ordered Sr0.8Ca0.2O (I4/m) / LDA (remark: doubtful: it includes the strain energy of another functional's geometry) / E_f: -3.08 eV/atom
KTlI2 (R-3m), at 6 GPa / N12 / reciprocal of the direction-averaged inverse hole effective mass: 0.585 mₑ
ordered Mg0.5Hg0.5S0.75Se0.25 (C2/m) / HSE06 / computed E_gap: 0.00 eV
TiCo2Si6 (P-3m1), -3% biaxial strain in the (11-20) plane / revTPSS / computed E_gap: 0.00 eV
naquite (FeSi) / N12 / volume: 10.9 Å^3/atom
Co6Ag (C2/m) / r²SCAN / computed E_gap: 0.00 eV
Mo2Ag2CoAl3 (P4mm) / HSE06 (remark: doubtful) / elastic stiffness coefficient c44: 59.02 GPa / νH: 0.297
Hf2N2O (C2/m), +2% biaxial strain in the (001) plane / r²SCAN / first-shell Hf bond distance (max.): 2.438 angstrom / ε⊥ (normal to the (001) plane): -1.310 %
PdPtAu7 (P-31m) / MS1 / electronic DOS in a window of about ±0.4 eV centered on the Fermi energy: 0.417 states/eV per atom
Zr3Fe2Au (P4/mmm) / PBEsol / elastic stiffness coefficient c33: 244.8 GPa / elastic stiffness coefficient c44: 44.25 GPa / νH: 0.363 / polycrystalline longitudinal elastic wave velocity vl: 4.796 km/s / transverse wave speed cT in a polycrystalline solid: 2.222 km/s / θD from elastic constants: 292.1 K
Sc2CoIn8 (P4/mmm) / PET-OMat-S (machine-learned potential) / volume: 22.3 Å^3/atom
pyrite-type SiN2, +2.4% uniaxial strain along [001] / mBEEF / reciprocal of the direction-averaged inverse hole effective mass: 0.707 mₑ / energy relative to the unstrained structure: 8.309 meV per atom / longitudinal stress in uniaxial tension (+) or compression (−): 15.61 GPa
Mg4Nb2O9 (P321), P321 order with 8% unlike pairs / HSE06 / density: 4.396 g/cm3 / average nearest-neighbor distance: 1.988 angstrom / lattice constant a: 5.121 angstrom / c: 14.21 angstrom
Ti2WRu3Si3 (Amm2) / OFR2 / electronic DOS in a window of about ±0.2 eV centered on the Fermi energy: 0.688 states/eV per atom
Ag7Au2 (I4/mmm) / EAM (force field) / Hill shear modulus: 32.01 GPa / E_VRH: 87.54 GPa / elastic stiffness coefficient c11: 171.8 GPa / elastic stiffness coefficient c12: 68.63 GPa / elastic stiffness coefficient c13: 96.73 GPa / elastic stiffness coefficient c33: 126.1 GPa
MnCu2TeO6 (R3) / MACE-MPA-0 (machine-learned potential) (remark: without LO-TO splitting) / highest phonon wavenumber at q = 0 (without LO–TO splitting): 550 cm^-1
TiFe4Ir (F-43m), spins up-up-down-down / LDA (VWN) / electronic DOS in a window of about ±0.2 eV centered on the Fermi energy: 1.630 states/eV per atom / largest on-site spin moment: 1.192 Bohr magnetons / energy difference E − E(ferromagnetic start): 75.81 meV per Fe atom
PbMoF6 (P312), +1.5% uniaxial strain along [0001] / HSE06 / magnetic moment per atom: 0.25 μB/atom
Zr2Ag2Tl3Sn (Fmmm) / HISS / computed E_gap: 0.00 eV
CsCuF6 (R-3) / PBEsol / frequency of the lowest Γ-point optical mode (negative values denote imaginary frequencies): 58.91 cm^-1
HgIn4Sb4Te (R3m), on the lattice of HgIn4As4Te / PBEsol / computed E_gap: 0.25 eV
Y5P4S (Immm) / r²SCAN / K0: 92 GPa
MgBi2O4 (C2/m) / MACE-MPA-0 (machine-learned potential) / volume: 15.0 Å^3/atom
Ti5Zn3 (Cmmm), on the lattice of Ti5Al3 / r²SCAN / electronic DOS in a window of about ±0.2 eV centered on the Fermi energy: 1.115 states/eV per atom
FePd2Au (R-3m) / r²SCAN / electronic DOS in a window of about ±0.2 eV centered on the Fermi energy: 0.609 states/eV per atom / mean magnitude of the group velocity on the Fermi surface: 5.295 10⁵ m/s / spin polarization around the Fermi energy: -55.69 % / largest on-site spin moment: 3.302 Bohr magnetons
V2TiSi2C5 (P3m1) / r²SCAN / volume: 11.3 Å^3/atom
Au4In3Sn3Sb2 (R3m) / r²SCAN / volume: 25.1 Å^3/atom
V4TaIr5 (P4/mmm), on the lattice of V4CrIr5 / r²SCAN / electronic DOS in a window of about ±0.2 eV centered on the Fermi energy: 0.950 states/eV per atom
LuAgS2 (I41md) / HSE06 / computed E_gap: 1.99 eV
Cu2ZnTiS4 (I-4) / PBEsol / Hill shear modulus: 21.62 GPa / E_VRH: 59.97 GPa / elastic stiffness coefficient c11: 107.8 GPa / elastic stiffness coefficient c12: 77.69 GPa / elastic stiffness coefficient c13: 78.67 GPa
CaTlO6I (P312) / HSE06 / computed minimum vertical band gap: 3.496 eV / Hill shear modulus: 40.31 GPa / E_VRH: 105.5 GPa / elastic stiffness coefficient c11: 201.2 GPa / elastic stiffness coefficient c12: 114.0 GPa / elastic stiffness coefficient c13: 46.19 GPa
Cd3Ni4Si (P4/mmm), at 9 GPa / PBEsol / volume: 12.9 Å^3/atom